ωB97M-V with measured sublimation enthalpies predicts that the reaction 1/2 [Cu(iPr-amd)]2(g) + 1/2 [Al(N(CH3)2)3]2(g) → Cu(s) + Al(N(CH3)2)2(iPr-amd)(g) + CH3NCH2(g) + 1/2 H2(g) (iPr-amd: N,N'-diisopropylacetamidinate) (remark: this method missed its lab check) has a ΔH_rxn(298 K) of 0.47 eV.